DFT results

Crystal	Symmetry	Method	Result
C14H18Br2N2O2	P21/c	r2SCAN+rVV10	N 2p orbital occupancy per atom 3.5; barycentre of the filled part of the N 2p band referenced to the valence band edge E<sub>v</sub> -5.91 eV; Br 4p orbital occupancy per atom 5.1; barycentre of the filled part of the Br 4p band referenced to the valence band edge E<sub>v</sub> -2.00 eV
Sr3Rh3Sn	Cmcm	r2SCAN meta-GGA	imaginary part of the interband dielectric function at 0.5 eV 36; imaginary part of the interband dielectric function at 0.75 eV 30; imaginary part of the interband dielectric function at 1 eV 25; imaginary part of the interband dielectric function at 1.25 eV 21; imaginary part of the interband dielectric function at 1.5 eV 20; imaginary part of the interband dielectric function at 2 eV 17
KLiMnBr<sub>4</sub>	P2<sub>1</sub>/m	r2SCAN+U+rVV10 shifted to the HSE06 gap	n(0) 1.75; optical dielectric constant 3.08; refractive index at 589 nm 1.79; long-wavelength birefringence 0.042; birefringence at 589 nm 0.045; Abbe number (ν<sub>d</sub>) 32
Pd<sub>3</sub>Au<sub>2</sub>B	Immm	r2SCAN meta-GGA	bulk elastic modulus 160 GPa
Co<sub>28</sub>Ni	I-43m	r2SCAN meta-GGA	NN Co–Co separation 2.20 Å; Co–Ni nearest-neighbor distance 2.65 Å
Sc<sub>3</sub>Co<sub>2</sub>Ag	P4/mmm	r2SCAN meta-GGA	mean Sc Bader volume 11.3 Å3; mean Co Bader volume 21.4 Å3; mean Ag Bader volume 25.7 Å3
PtSiP	Pbca	r2SCAN meta-GGA	electron density-of-states effective mass 1.6 m_e; 300 K effective density of conduction-band states N<sub>C</sub> 4.9e+19 cm^-3; energy offset of the second conduction band from the first 0.07 eV; valence-band hole effective mass 0.24 m_e; m*<sub>DOS</sub>,h 0.29 m_e; VB effective density of states at 300 K 3.9e+18 cm^-3
Sr2MgNi3As4	P-4m2	r2SCAN meta-GGA	imaginary part of the interband dielectric function at 3 eV 10; imaginary part of the interband dielectric function at 5 eV 7.7
Rh<sub>3</sub>Ir	P4/mmm	r2SCAN meta-GGA	worst-axis resistivity scaling figure of merit ρ<sub>0</sub> × λ 4.23 ×10⁻¹⁶ Ω m²
SrRuRhB2	I-4m2	r2SCAN meta-GGA	imaginary part of the interband dielectric function at 3 eV 8.4; imaginary part of the interband dielectric function at 5 eV 8.0
CuCo2O4	Cm	r2SCAN+U	cell volume per atom 9.5 Å3/atom
SrTi2Sb2O	P4/mmm	r2SCAN meta-GGA	oxygen electric field gradient (V<sub>zz</sub>) -1.54 ×10²¹ V/m²; (V<sub>xx</sub> − V<sub>yy</sub>)/V<sub>zz</sub> at the O site 0.10; unsigned quadrupole coupling constant (QCC) of O 0.954 MHz; position of the highest-frequency peak in the oxygen NQR spectrum 0.286 MHz
Pb<sub>4</sub>Os<sub>6</sub>O<sub>19</sub>	I23	r2SCAN meta-GGA	cell volume per atom 13.5 Å3/atom
Ca<sub>3</sub>GeS<sub>4</sub>	Pmm2	r2SCAN meta-GGA	mean Bader effective charge Q<sub>B</sub> of Ca 1.52 e; mean Bader effective charge Q<sub>B</sub> of Ge 0.87 e; mean Bader effective charge Q<sub>B</sub> of S -1.35 e
C<sub>24</sub>H<sub>46</sub>Cl<sub>2</sub>P<sub>2</sub>Pd	P-1	r2SCAN+rVV10	electron effective mass 31.00 m_e
Y<sub>6</sub>Au<sub>2</sub>Se	P2<sub>1</sub>/c	r2SCAN meta-GGA	total DOS at the Fermi energy calculated with SOC 0.73 per eV per atom